{"formula": "GaN (P63mc) with B on 2.78% of the Ga sites (1.2×10²¹ cm⁻³)", "case": "periodic array of neutral dopants, at the undoped r2SCAN lattice, no spin-orbit coupling", "xc": "TASK on r2SCAN geometries", "remark": "not checked against measurements", "VBM energy of the doped crystal relative to the pristine VBM, after alignment at the host cores [eV]": 0.021, "VBM spectral weight [%]": 96, "fraction of the valence band edge state on boron [%]": 0.1, "host-core-aligned shift of the conduction band minimum (CBM) with doping [eV]": -0.044, "spectral weight retained by the conduction band edge [%]": 98, "fraction of the conduction band edge state on boron [%]": 0.9}
{"formula": "MgZnO2:Ce (space group Pmc2₁) with Ce substituting 6.25% of Zn, [Ce_Zn] = 1.3×10²¹ cm⁻³", "case": "neutral dopants arranged periodically in an ordered alloy, fixed undoped r2SCAN cell, without spin-orbit interaction", "xc": "TASK on r2SCAN geometries", "remark": "not checked against measurements", "VBM energy of the doped crystal relative to the pristine VBM, after alignment at the host cores [eV]": -0.038, "VBM spectral weight [%]": 89, "fraction of the valence band edge state on cerium [%]": 0.0, "minority-spin VBM minus majority-spin VBM [eV]": 0.000, "host-core-aligned shift of the conduction band minimum (CBM) with doping [eV]": -0.030, "spectral weight retained by the conduction band edge [%]": 88}
{"formula": "Zn-doped SiGe (F-43m, 6.25% of Si sites substituted, 1.5×10²¹ cm⁻³)", "case": "neutral dopants arranged periodically in an ordered alloy, fixed undoped r2SCAN cell, without spin-orbit interaction", "xc": "HSE06 on r2SCAN geometries", "remark": "not checked against measurements", "VBM energy of the doped crystal relative to the pristine VBM, after alignment at the host cores [eV]": 0.442, "VBM spectral weight [%]": 82, "fraction of the valence band edge state on zinc [%]": 7.0, "host-core-aligned shift of the conduction band minimum (CBM) with doping [eV]": 0.144, "spectral weight retained by the conduction band edge [%]": 97, "fraction of the conduction band edge state on zinc [%]": 1.9}
{"formula": "Ti-doped 2H-WS2 (P63/mmc) with 4.17% of W sites substituted (7.7×10²⁰ cm⁻³)", "case": "layered bulk, neutral dopants in a periodic supercell, undoped r2SCAN+rVV10 lattice parameters, without SOC", "xc": "TASK on r2SCAN+rVV10 geometries", "remark": "not checked against measurements; its carriers just fill a band of the ordered array, and might be free in a random alloy", "VBM energy of the doped crystal relative to the pristine VBM, after alignment at the host cores [eV]": 0.181, "VBM spectral weight [%]": 88, "fraction of the valence band edge state on titanium [%]": 5.9, "host-core-aligned shift of the conduction band minimum (CBM) with doping [eV]": 0.056, "spectral weight retained by the conduction band edge [%]": 95, "fraction of the conduction band edge state on titanium [%]": 0.7}
{"formula": "rutile GeO2 (P42/mnm) doped with H on 2.08% of the O sites (1.5×10²¹ cm⁻³)", "case": "periodic neutral impurities, r2SCAN lattice of the undoped host, spin-orbit coupling neglected", "xc": "HSE06 on r2SCAN geometries", "remark": "not checked against measurements", "VBM energy of the doped crystal relative to the pristine VBM, after alignment at the host cores [eV]": -0.070, "VBM spectral weight [%]": 96, "fraction of the valence band edge state on hydrogen [%]": 0.0, "host-core-aligned shift of the conduction band minimum (CBM) with doping [eV]": 0.114, "spectral weight retained by the conduction band edge [%]": 95, "fraction of the conduction band edge state on hydrogen [%]": 1.3}
{"formula": "SiGe (F-43m) with V on 6.25% of the Si sites (1.5×10²¹ cm⁻³)", "case": "ordered alloy, periodic array of neutral dopants, at the undoped r2SCAN lattice, no spin-orbit coupling", "xc": "LAK on r2SCAN geometries", "remark": "not checked against measurements", "VBM energy of the doped crystal relative to the pristine VBM, after alignment at the host cores [eV]": -0.106, "VBM spectral weight [%]": 80, "fraction of the valence band edge state on vanadium [%]": 20, "minority-spin VBM minus majority-spin VBM [eV]": 0.301, "host-core-aligned shift of the conduction band minimum (CBM) with doping [eV]": 0.055, "spectral weight retained by the conduction band edge [%]": 57}
{"formula": "ZnO:V (P63mc, [V] = 2.6×10²¹ cm⁻³, 6.25% of Zn sites)", "case": "periodic neutral impurities, r2SCAN lattice of the undoped host, spin-orbit coupling neglected", "xc": "HSE06 on r2SCAN geometries", "remark": "not checked against measurements", "VBM energy of the doped crystal relative to the pristine VBM, after alignment at the host cores [eV]": -0.045, "VBM spectral weight [%]": 74, "fraction of the valence band edge state on vanadium [%]": 0.2, "host-core-aligned shift of the conduction band minimum (CBM) with doping [eV]": -0.229, "spectral weight retained by the conduction band edge [%]": 99, "fraction of the conduction band edge state on vanadium [%]": 2.0}
{"formula": "Zn2SnO4 (P4122), with 12.5% of Sn replaced by Ce (1.5 × 10^21 cm^-3)", "case": "periodic neutral impurities, r2SCAN lattice of the undoped host, spin-orbit coupling neglected", "xc": "LAK on r2SCAN geometries", "remark": "not checked against measurements", "VBM energy of the doped crystal relative to the pristine VBM, after alignment at the host cores [eV]": 0.001, "VBM spectral weight [%]": 96, "fraction of the valence band edge state on cerium [%]": 0.7, "host-core-aligned shift of the conduction band minimum (CBM) with doping [eV]": 0.202, "spectral weight retained by the conduction band edge [%]": 87, "fraction of the conduction band edge state on cerium [%]": 2.6}
{"formula": "MgZnO2 (Pmc21) with Hf on 12.5% of the Mg sites (2.6×10²¹ cm⁻³)", "case": "ordered alloy, periodic array of neutral dopants, at the undoped r2SCAN lattice, site symmetry m, no spin-orbit coupling", "xc": "LAK on r2SCAN geometries", "remark": "not checked against measurements; the host is distorted throughout the cell", "VBM energy of the doped crystal relative to the pristine VBM, after alignment at the host cores [eV]": -0.194, "VBM spectral weight [%]": 74, "fraction of the valence band edge state on hafnium [%]": 0.3}
{"formula": "Al_Zn-doped cubic ZnS (F-43m) at 6.25% Zn-site occupancy (1.6×10^21 cm^-3)", "case": "periodic neutral impurities, r2SCAN lattice of the undoped host, spin-orbit coupling neglected", "xc": "HSE06 on r2SCAN geometries", "remark": "not checked against measurements", "VBM energy of the doped crystal relative to the pristine VBM, after alignment at the host cores [eV]": -0.143, "VBM spectral weight [%]": 95, "fraction of the valence band edge state on aluminum [%]": 0.3, "host-core-aligned shift of the conduction band minimum (CBM) with doping [eV]": -0.260, "spectral weight retained by the conduction band edge [%]": 99, "fraction of the conduction band edge state on aluminum [%]": 3.0}
{"formula": "Be-doped InAlP2 (P-4m2, 1.4×10²¹ cm⁻³, 12.5% of Al sites substituted)", "case": "neutral dopants arranged periodically in an ordered alloy, fixed undoped r2SCAN cell, without spin-orbit interaction", "xc": "LAK on r2SCAN geometries", "remark": "not checked against measurements", "VBM energy of the doped crystal relative to the pristine VBM, after alignment at the host cores [eV]": 0.139, "VBM spectral weight [%]": 99, "fraction of the valence band edge state on beryllium [%]": 0.9, "host-core-aligned shift of the conduction band minimum (CBM) with doping [eV]": 0.127, "spectral weight retained by the conduction band edge [%]": 100, "fraction of the conduction band edge state on beryllium [%]": 1.3}
{"formula": "Cl-doped 2H-MoSe2 (P63/mmc) with 1.56% of Se sites substituted (5.0×10²⁰ cm⁻³)", "case": "bulk layered, fixed cell of the undoped crystal (r2SCAN+rVV10), periodic neutral dopants, 3m site, SOC excluded", "xc": "r2SCAN on r2SCAN+rVV10 geometries", "remark": "not checked against measurements; another form is close in energy, and other methods may prefer it", "VBM energy of the doped crystal relative to the pristine VBM, after alignment at the host cores [eV]": -0.019, "VBM spectral weight [%]": 99, "fraction of the valence band edge state on chlorine [%]": 0.1, "host-core-aligned shift of the conduction band minimum (CBM) with doping [eV]": -0.068, "spectral weight retained by the conduction band edge [%]": 60, "fraction of the conduction band edge state on chlorine [%]": 2.5}